DFT results

When orthorhombic PtSiS (Pbca, #61) is calculated with r2SCAN shifted to the HSE06 gap, the refractive index n (λ → ∞) is 3.58, the electronic part of the relative permittivity (εel) is 12.8, the refractive index at 589 nm is 4.41, the long-wavelength Δn is 0.083, the optical birefringence at 589 nm is 0.017 and the direct-transition absorption onset at α = 1 × 10⁴ cm⁻¹ is 2.07 eV.